{"formula": "barium silver germanide BaAg6Ge2", "sg": "#123", "case": "(0 0 1) face", "xc": "r2SCAN+rVV10", "surface energy [J/m²]": 1.02}